[hybrid DFT (HSE06)] Mg3IrAu2 in P4/mmm, (110) surface, 6.6 Å film: vacuum work function = 4.2 eV
[DFT-PBEsol] PtSnTe in Pca2_1, No. 29, (100)-oriented surface, 9.7-Å-thick slab: vacuum work function = 4.6 eV